Calculated properties

Task: estimate the DFT (r2SCAN) result for Os3Ba2RbO12 (R-3m).
Answer: mean spins with what they induce (Os) 0.33 μB

Q: What does r2SCAN+U give for green phase CuSm2BaO5?
A: The mean spins with what they induce (Cu) is 1 μB.

Task: estimate the r2SCAN+U result for TiNiO3 (R3c).
Answer: mean spins with what they induce (Ni) 2 μB

Task: estimate the DFT (r2SCAN) result for IrAg3F7 (Cm).
Answer: mean spins with what they induce (Ir) 1 μB